compound  space group  system  method  remark  result
LuIr3B2  P6/mmm  -  r²SCAN  not checked against measurements; the lattice has imaginary phonons at 295 K in one or more functionals  B p-orbital share of the PDOS at EF 15 %
Pt2CuIn  P4/mmm  -  r²SCAN  not checked against measurements  Pt s-state weight in the summed PDOS at EF 7 %; Pt p-orbital share of the PDOS at EF 5 %; Pt d-orbital share of the PDOS at EF 44 %; Cu s-state weight in the summed PDOS at EF 1 %; Cu p-orbital share of the PDOS at EF 2 %; Cu d-orbital share of the PDOS at EF 14 %
Ru3ScC  Pm-3m, cubic  -  r²SCAN  not checked against measurements  Sc s-state weight in the summed PDOS at EF 6 %; Sc p-orbital share of the PDOS at EF 1 %; Sc d-orbital share of the PDOS at EF 12 %; Ru s-state weight in the summed PDOS at EF 3 %; Ru p-orbital share of the PDOS at EF 4 %; Ru d-orbital share of the PDOS at EF 73 %
Cu2CaSi2  I4/mmm, tetragonal  -  r²SCAN  not checked against measurements  Ca s-state weight in the summed PDOS at EF 3 %; Ca p-orbital share of the PDOS at EF 1 %; Ca d-orbital share of the PDOS at EF 8 %; Cu s-state weight in the summed PDOS at EF 2 %; Cu p-orbital share of the PDOS at EF 7 %; Cu d-orbital share of the PDOS at EF 18 %
Pd5MgP  P4/mmm, tetragonal  -  r²SCAN  not checked against measurements  P p-orbital share of the PDOS at EF 17 %
MnP-type platinum silicide  -  -  r²SCAN  not checked against measurements; the lattice has imaginary phonons at 295 K in one or more functionals  Si s-state weight in the summed PDOS at EF 14 %; Si p-orbital share of the PDOS at EF 36 %; Si d-orbital share of the PDOS at EF 1 %; Pt s-state weight in the summed PDOS at EF 3 %; Pt p-orbital share of the PDOS at EF 4 %; Pt d-orbital share of the PDOS at EF 43 %
MoNi3  Pmmn  with the a axis shorter than b  r²SCAN  not checked against measurements  Mo s-state weight in the summed PDOS at EF 1 %; Mo p-orbital share of the PDOS at EF 1 %; Mo d-orbital share of the PDOS at EF 34 %; Ni s-state weight in the summed PDOS at EF 5 %; Ni p-orbital share of the PDOS at EF 3 %; Ni d-orbital share of the PDOS at EF 56 %
Cu3Au-type Cu3Pd  -  -  r²SCAN  not checked against measurements  Pd s-state weight in the summed PDOS at EF 4 %; Pd p-orbital share of the PDOS at EF 4 %; Pd d-orbital share of the PDOS at EF 13 %; Cu s-state weight in the summed PDOS at EF 31 %; Cu p-orbital share of the PDOS at EF 9 %; Cu d-orbital share of the PDOS at EF 39 %
Heusler Cu2HfAl  Fm-3m  -  r²SCAN  not checked against measurements  Cu p-orbital share of the PDOS at EF 6 %; Cu d-orbital share of the PDOS at EF 16 %
LiPd  P-6m2  -  r²SCAN  not checked against measurements  Li s-state weight in the summed PDOS at EF 18 %; Li p-orbital share of the PDOS at EF 1 %; Pd s-state weight in the summed PDOS at EF 13 %; Pd p-orbital share of the PDOS at EF 2 %; Pd d-orbital share of the PDOS at EF 65 %
LuRh3B2  P6/mmm  -  r²SCAN  not checked against measurements  Lu s-state weight in the summed PDOS at EF 3 %; Lu d-orbital share of the PDOS at EF 16 %; Rh s-state weight in the summed PDOS at EF 4 %; Rh p-orbital share of the PDOS at EF 3 %; Rh d-orbital share of the PDOS at EF 54 %; B s-state weight in the summed PDOS at EF 2 %
β-brass (CuZn)  Pm-3m  -  r²SCAN  not checked against measurements  Cu s-state weight in the summed PDOS at EF 18 %; Cu p-orbital share of the PDOS at EF 23 %; Cu d-orbital share of the PDOS at EF 18 %; Zn s-state weight in the summed PDOS at EF 15 %; Zn p-orbital share of the PDOS at EF 25 %; Zn d-orbital share of the PDOS at EF 1 %
CuPt7  Fm-3m, cubic  -  r²SCAN  not checked against measurements  Pt s-state weight in the summed PDOS at EF 3 %; Pt p-orbital share of the PDOS at EF 1 %; Pt d-orbital share of the PDOS at EF 93 %; Cu s-state weight in the summed PDOS at EF 1 %; Cu d-orbital share of the PDOS at EF 2 %
lead (Pb)  Fm-3m, cubic  -  r²SCAN  not checked against measurements; the lattice has imaginary phonons at 295 K in one or more functionals  Pb s-state weight in the summed PDOS at EF 11 %; Pb p-orbital share of the PDOS at EF 87 %; Pb d-orbital share of the PDOS at EF 2 %
Pt2Mo-type Ni2V  -  -  r²SCAN  not checked against measurements  V s-state weight in the summed PDOS at EF 3 %; V p-orbital share of the PDOS at EF 1 %; V d-orbital share of the PDOS at EF 43 %; Ni s-state weight in the summed PDOS at EF 2 %; Ni p-orbital share of the PDOS at EF 4 %; Ni d-orbital share of the PDOS at EF 48 %